First-principles data

According to r2SCAN+rVV10, one CH4 molecule on free-standing graphene with a 16-atom hole (four rings, fused as in pyrene) whose 10 rim atoms are replaced by O (in its physisorption well) has a d<sub>min</sub>(C_mol–O_sheet) of 3.47 Å, a longest intramolecular C-H bond length of 1.090 Å, a maximum displacement d<sub>max</sub> of any atom in the sheet of 0.02 Å and a total magnetic moment of 0.00 μ_B.